DFT results

amorphous In-Ga-Zn oxide (In:Ga:Zn = 3:2:1), O atom (bonded to 1 Ga and 3 Zn; 2.98 Å from the defect) at interstitial H (charge +1; as a hydroxyl; nearest metals Ga at 2.4 Å, Zn at 2.5 Å, Ga at 2.8 Å, Zn at 2.9 Å and Ga at 3.1 Å) by r2SCAN meta-GGA (remark: not checked against measurements; a learned potential made the glass; without the cell's charged background, about 0.2 eV higher per unit of positive charge; with the core hole its sign may differ) -> initial-state O 1s core-level shift (CLS) from the mean O binding energy in the defect-free film -0.01 eV, defect-induced initial-state shift in the O 1s binding energy of the same atom 0.00 eV
amorphous indium-gallium oxide (1:1 In:Ga), O atom (neighbours Ga at 1.84 Å (which has 4 O), Ga at 1.84 Å (4 O), In at 2.16 Å (6 O); 3.86 Å from the defect) at an O vacancy (charge 0; the missing O was bonded to 1 In and 2 Ga; nearest metals Ga at 1.4 Å, In at 1.9 Å, Ga at 2.2 Å, In at 3.6 Å and Ga at 3.7 Å) by r2SCAN meta-GGA (remark: not checked against measurements; a learned potential made the glass; with the core hole its sign may differ) -> initial-state O 1s core-level shift (CLS) from the mean O binding energy in the defect-free film 0.33 eV, defect-induced initial-state shift in the O 1s binding energy of the same atom 0.59 eV
amorphous gallium-zinc oxide (5:1 Ga:Zn), O atom (bonded to 3 Ga; 3.49 Å from the defect) at interstitial H (charge -1; as a hydroxyl; nearest metals Ga at 2.3 Å, Ga at 2.4 Å, Ga at 2.4 Å, Zn at 2.7 Å and Ga at 3.1 Å) by r2SCAN meta-GGA (remark: not checked against measurements; a learned potential made the glass; metals trap two of the electrons; includes a lasting rearrangement of the glass; without the cell's charged background, about 0.2 eV higher per unit of positive charge; with the core hole its sign may differ) -> initial-state O 1s core-level shift (CLS) from the mean O binding energy in the defect-free film 0.71 eV, defect-induced initial-state shift in the O 1s binding energy of the same atom -0.37 eV
amorphous indium-gallium oxide (1:5 In:Ga), O atom (neighbours Ga at 1.81 Å (which has 4 O), Ga at 1.84 Å (4 O), Ga at 2.04 Å (3 O); 2.94 Å from the defect) at an O vacancy (charge 0; the missing O was bonded to 4 Ga; nearest metals Ga at 1.5 Å, Ga at 2.0 Å, Ga at 2.3 Å, Ga at 2.4 Å and Ga at 3.3 Å) by r2SCAN meta-GGA (remark: not checked against measurements; a learned potential made the glass; with the core hole its sign may differ) -> initial-state O 1s core-level shift (CLS) from the mean O binding energy in the defect-free film 0.22 eV, defect-induced initial-state shift in the O 1s binding energy of the same atom -0.56 eV
amorphous indium-zinc oxide (2:1 In:Zn), O atom (bonded to 2 In and 2 Zn; 3.20 Å from the defect) at an O vacancy (charge 0; the missing O was bonded to 4 In; nearest metals In at 1.7 Å, In at 2.4 Å, In at 2.5 Å, In at 2.8 Å and Zn at 3.7 Å) by r2SCAN meta-GGA (remark: not checked against measurements; a learned potential made the glass; includes a lasting rearrangement of the glass; with the core hole its sign may differ) -> initial-state O 1s core-level shift (CLS) from the mean O binding energy in the defect-free film 0.21 eV, defect-induced initial-state shift in the O 1s binding energy of the same atom 0.06 eV
amorphous In-Ga-Zn-O (In:Ga:Zn = 1:1:2), O atom (bonded to 2 In and 2 Zn; 2.77 Å from the defect) at an O vacancy (charge +2; the missing O was bonded to 2 In, 1 Ga and 1 Zn; nearest metals In at 2.3 Å, Zn at 2.5 Å, Ga at 2.8 Å, In at 2.8 Å and Ga at 3.0 Å) by r2SCAN meta-GGA (remark: not checked against measurements; a learned potential made the glass; without the cell's charged background, about 0.2 eV higher per unit of positive charge; with the core hole its sign may differ) -> initial-state O 1s core-level shift (CLS) from the mean O binding energy in the defect-free film 0.01 eV, defect-induced initial-state shift in the O 1s binding energy of the same atom 0.20 eV
amorphous In-Ga-Zn oxide (In:Ga:Zn = 1:4:1), O atom (of a hydroxyl; neighbours Ga at 1.97 Å (which has 5 O), In at 2.15 Å (6 O), Zn at 2.21 Å (5 O); H at 0.997 Å; 1.0 Å from the defect) at interstitial H (charge +1; as a hydroxyl; nearest metals Zn at 2.5 Å, Ga at 2.6 Å, In at 2.6 Å, Ga at 2.8 Å and Ga at 2.8 Å) by r2SCAN meta-GGA (remark: not checked against measurements; a learned potential made the glass; includes a lasting rearrangement of the glass; without the cell's charged background, about 0.2 eV higher per unit of positive charge; with the core hole its sign may differ) -> initial-state O 1s core-level shift (CLS) from the mean O binding energy in the defect-free film 0.70 eV, defect-induced initial-state shift in the O 1s binding energy of the same atom 1.18 eV
amorphous gallium-zinc oxide (2:1 Ga:Zn), O atom (bonded to 2 Ga and 1 Zn; 3.35 Å from the defect) at interstitial H (charge -1; as a hydroxyl; nearest metals Ga at 2.5 Å, Zn at 2.5 Å, Ga at 2.5 Å, Ga at 2.7 Å and Ga at 2.8 Å) by r2SCAN meta-GGA (remark: not checked against measurements; a learned potential made the glass; metals trap two of the electrons; without the cell's charged background, about 0.2 eV higher per unit of positive charge; with the core hole its sign may differ) -> initial-state O 1s core-level shift (CLS) from the mean O binding energy in the defect-free film 0.05 eV, defect-induced initial-state shift in the O 1s binding energy of the same atom 0.02 eV
amorphous InGaZnO₄ cooled from the melt at 3 K/ps, O atom (bonded to 1 In and 2 Ga; 2.94 Å from the defect) at an O vacancy (charge +2; the missing O was bonded to 1 In, 1 Ga and 1 Zn; nearest metals In at 2.1 Å, Ga at 2.4 Å, Zn at 2.7 Å, Ga at 3.6 Å and Ga at 3.7 Å) by r2SCAN meta-GGA (remark: not checked against measurements; a learned potential made the glass; includes a lasting rearrangement of the glass; without the cell's charged background, about 0.2 eV higher per unit of positive charge; with the core hole its sign may differ) -> initial-state O 1s core-level shift (CLS) from the mean O binding energy in the defect-free film 1.30 eV, defect-induced initial-state shift in the O 1s binding energy of the same atom 0.81 eV
amorphous indium-zinc oxide (1:5 In:Zn), O atom (bonded to 1 In and 3 Zn; 3.02 Å from the defect) at an O vacancy holding one H (charge +1; as H on metal; the missing O was bonded to 2 In and 2 Zn; nearest metals Zn at 2.0 Å, Zn at 2.0 Å, In at 2.2 Å, In at 2.9 Å and Zn at 3.2 Å) by r2SCAN meta-GGA (remark: not checked against measurements; a learned potential made the glass; without the cell's charged background, about 0.2 eV higher per unit of positive charge; with the core hole its sign may differ) -> initial-state O 1s core-level shift (CLS) from the mean O binding energy in the defect-free film 0.19 eV, defect-induced initial-state shift in the O 1s binding energy of the same atom 0.17 eV
amorphous gallium-zinc oxide (1:5 Ga:Zn), O atom (bonded to 1 Ga and 3 Zn; 2.48 Å from the defect) at interstitial H (charge -1; as H on metal; nearest metals Zn at 1.5 Å, Zn at 2.0 Å, Zn at 2.7 Å, Zn at 2.8 Å and Zn at 3.0 Å) by r2SCAN meta-GGA (remark: not checked against measurements; a learned potential made the glass; usually not the lowest form at this charge; without the cell's charged background, about 0.2 eV higher per unit of positive charge; with the core hole its sign may differ) -> initial-state O 1s core-level shift (CLS) from the mean O binding energy in the defect-free film 0.54 eV, defect-induced initial-state shift in the O 1s binding energy of the same atom -0.02 eV
amorphous indium-zinc oxide (1:3 In:Zn), O atom (bonded to 3 In and 1 Zn; 3.00 Å from the defect) at an O vacancy (charge +2; the missing O was bonded to 2 In and 2 Zn; nearest metals Zn at 2.1 Å, Zn at 2.5 Å, In at 2.5 Å, Zn at 2.9 Å and In at 2.9 Å) by r2SCAN meta-GGA (remark: not checked against measurements; a learned potential made the glass; includes a lasting rearrangement of the glass; without the cell's charged background, about 0.2 eV higher per unit of positive charge; with the core hole its sign may differ) -> initial-state O 1s core-level shift (CLS) from the mean O binding energy in the defect-free film 0.20 eV, defect-induced initial-state shift in the O 1s binding energy of the same atom -0.09 eV
amorphous gallium-zinc oxide (1:1 Ga:Zn), O atom (bonded to 1 Ga and 3 Zn; to 1 Ga and 2 Zn without the defect; 3.06 Å from the defect) at an O vacancy holding two H (charge 0; as two H on metals; the missing O was bonded to 2 Ga and 1 Zn; nearest metals Ga at 1.7 Å, Ga at 2.9 Å, Ga at 3.1 Å, Zn at 3.6 Å and Ga at 3.7 Å) by r2SCAN meta-GGA (remark: not checked against measurements; a learned potential made the glass; includes a lasting rearrangement of the glass; with the core hole its sign may differ) -> initial-state O 1s core-level shift (CLS) from the mean O binding energy in the defect-free film 0.31 eV, defect-induced initial-state shift in the O 1s binding energy of the same atom 0.37 eV
amorphous Ga₂O₃ (a-Ga₂O₃), O atom (bonded to 3 Ga; 3.83 Å from the defect) at an O vacancy holding one H (charge +1; as H on metal; the missing O was bonded to 3 Ga; nearest metals Ga at 2.0 Å, Ga at 2.0 Å, Ga at 2.2 Å, Ga at 3.1 Å and Ga at 3.3 Å) by r2SCAN meta-GGA (remark: not checked against measurements; a learned potential made the glass; without the cell's charged background, about 0.2 eV higher per unit of positive charge; with the core hole its sign may differ) -> initial-state O 1s core-level shift (CLS) from the mean O binding energy in the defect-free film 0.51 eV, defect-induced initial-state shift in the O 1s binding energy of the same atom 0.33 eV
amorphous In-Ga-Zn-O (In:Ga:Zn = 10:1:1), O atom (bonded to 3 In and 1 Zn; 3.32 Å from the defect) at an O vacancy with one H 2.6 Å away (charge -1; as H on metal; the missing O was bonded to 3 In; the metals nearest to the vacant site are In at 1.9 Å, In at 2.2 Å, In at 2.3 Å, In at 2.9 Å and Zn at 3.2 Å) by r2SCAN meta-GGA (remark: not checked against measurements; a learned potential made the glass; it may ionize in a larger cell; metals trap two of the electrons, and in HSE06 such forms are almost never as stable as charge +1; without the cell's charged background, about 0.2 eV higher per unit of positive charge; with the core hole its sign may differ) -> initial-state O 1s core-level shift (CLS) from the mean O binding energy in the defect-free film -0.39 eV, defect-induced initial-state shift in the O 1s binding energy of the same atom -0.07 eV
amorphous indium-zinc oxide (5:1 In:Zn), O atom (bonded to 4 In; 2.95 Å from the defect) at an O vacancy (charge 0; the missing O was bonded to 3 In; nearest metals In at 1.8 Å, In at 1.9 Å, In at 2.2 Å, Zn at 3.4 Å and Zn at 3.5 Å) by r2SCAN meta-GGA (remark: not checked against measurements; a learned potential made the glass; it may ionize in a larger cell; includes a lasting rearrangement of the glass; with the core hole its sign may differ) -> initial-state O 1s core-level shift (CLS) from the mean O binding energy in the defect-free film 0.14 eV, defect-induced initial-state shift in the O 1s binding energy of the same atom 0.25 eV
amorphous In-Ga-Zn-O (In:Ga:Zn = 2:3:1), O atom (bonded to 1 In, 1 Ga and 1 Zn; 2.02 Å from the defect) at interstitial H (charge -1; as a hydroxyl; nearest metals Ga at 2.3 Å, Zn at 2.5 Å, Zn at 2.8 Å, Ga at 2.9 Å and In at 2.9 Å) by r2SCAN meta-GGA (remark: not checked against measurements; a learned potential made the glass; it may ionize in a larger cell; metals trap two of the electrons, and in HSE06 such forms are almost never as stable as charge +1; without the cell's charged background, about 0.2 eV higher per unit of positive charge; with the core hole its sign may differ) -> initial-state O 1s core-level shift (CLS) from the mean O binding energy in the defect-free film -0.43 eV, defect-induced initial-state shift in the O 1s binding energy of the same atom 0.22 eV
amorphous indium-gallium oxide (1:2 In:Ga), O atom (bonded to 3 Ga; 3.87 Å from the defect) at an O vacancy (charge 0; the missing O was bonded to 1 In and 2 Ga; nearest metals In at 1.6 Å, Ga at 1.7 Å, Ga at 2.4 Å, Ga at 3.2 Å and Ga at 3.7 Å) by r2SCAN meta-GGA (remark: not checked against measurements; a learned potential made the glass; with the core hole its sign may differ) -> initial-state O 1s core-level shift (CLS) from the mean O binding energy in the defect-free film 0.76 eV, defect-induced initial-state shift in the O 1s binding energy of the same atom -0.07 eV
amorphous indium-gallium oxide (2:1 In:Ga), O atom (bonded to 4 In; 2.90 Å from the defect) at interstitial H (charge +1; as a hydroxyl; nearest metals In at 2.5 Å, In at 2.7 Å, In at 2.7 Å, In at 2.8 Å and In at 2.9 Å) by r2SCAN meta-GGA (remark: not checked against measurements; a learned potential made the glass; without the cell's charged background, about 0.2 eV higher per unit of positive charge; with the core hole its sign may differ) -> initial-state O 1s core-level shift (CLS) from the mean O binding energy in the defect-free film -0.01 eV, defect-induced initial-state shift in the O 1s binding energy of the same atom 0.13 eV
amorphous indium-zinc oxide (1:2 In:Zn), O atom (bonded to 2 In and 2 Zn; 3.26 Å from the defect) at an O vacancy (charge 0; the missing O was bonded to 5 Zn; nearest metals Zn at 1.7 Å, Zn at 1.8 Å, Zn at 2.0 Å, Zn at 2.1 Å and Zn at 2.5 Å) by r2SCAN meta-GGA (remark: not checked against measurements; a learned potential made the glass; it may ionize in a larger cell; with the core hole its sign may differ) -> initial-state O 1s core-level shift (CLS) from the mean O binding energy in the defect-free film -0.16 eV, defect-induced initial-state shift in the O 1s binding energy of the same atom -0.28 eV
amorphous In-Ga-Zn-O (In:Ga:Zn = 2:1:3), O atom (bonded to 1 In, 1 Ga and 2 Zn; 2.81 Å from the defect) at an O vacancy (charge +2; the missing O was bonded to 2 In and 1 Zn; nearest metals In at 2.3 Å, In at 2.5 Å, Zn at 2.8 Å, Ga at 2.9 Å and Ga at 3.0 Å) by r2SCAN meta-GGA (remark: not checked against measurements; a learned potential made the glass; without the cell's charged background, about 0.2 eV higher per unit of positive charge; with the core hole its sign may differ) -> initial-state O 1s core-level shift (CLS) from the mean O binding energy in the defect-free film -0.39 eV, defect-induced initial-state shift in the O 1s binding energy of the same atom 0.06 eV
amorphous In-Ga-Zn-O (In:Ga:Zn = 5:1:6), O atom (bonded to 3 In and 1 Zn; 2.75 Å from the defect) at an O vacancy with one H 2.6 Å away (charge -1; as H on metal; the missing O was bonded to 2 In and 2 Zn; the metals nearest to the vacant site are In at 1.6 Å, In at 1.9 Å, Zn at 2.6 Å, Zn at 2.7 Å and Zn at 2.9 Å) by r2SCAN meta-GGA (remark: not checked against measurements; a learned potential made the glass; it may ionize in a larger cell; metals trap two of the electrons, and in HSE06 such forms are almost never as stable as charge +1; without the cell's charged background, about 0.2 eV higher per unit of positive charge; with the core hole its sign may differ) -> initial-state O 1s core-level shift (CLS) from the mean O binding energy in the defect-free film -0.37 eV, defect-induced initial-state shift in the O 1s binding energy of the same atom 0.08 eV
amorphous In-Ga-Zn-O (In:Ga:Zn = 1:3:6), O atom (bonded to 1 Ga and 3 Zn; 3.73 Å from the defect) at interstitial H (charge -1; as a hydroxyl; nearest metals Zn at 2.6 Å, Zn at 2.7 Å, Zn at 2.9 Å, Ga at 3.0 Å and In at 3.2 Å) by r2SCAN meta-GGA (remark: not checked against measurements; a learned potential made the glass; it may ionize in a larger cell; metals trap two of the electrons, and in HSE06 such forms are almost never as stable as charge +1; without the cell's charged background, about 0.2 eV higher per unit of positive charge; with the core hole its sign may differ) -> initial-state O 1s core-level shift (CLS) from the mean O binding energy in the defect-free film -0.32 eV, defect-induced initial-state shift in the O 1s binding energy of the same atom 0.18 eV
amorphous In-Ga-Zn-O (In:Ga:Zn = 2:1:2), O atom (bonded to 2 In, 1 Ga and 1 Zn; to 1 In, 1 Ga and 1 Zn without the defect; 2.54 Å from the defect) at interstitial H (charge -1; as H on metal; nearest metals Zn at 1.7 Å, Zn at 1.8 Å, In at 3.0 Å, Ga at 3.0 Å and In at 3.2 Å) by r2SCAN meta-GGA (remark: not checked against measurements; a learned potential made the glass; usually not the lowest form at this charge; without the cell's charged background, about 0.2 eV higher per unit of positive charge; with the core hole its sign may differ) -> initial-state O 1s core-level shift (CLS) from the mean O binding energy in the defect-free film -0.05 eV, defect-induced initial-state shift in the O 1s binding energy of the same atom 0.01 eV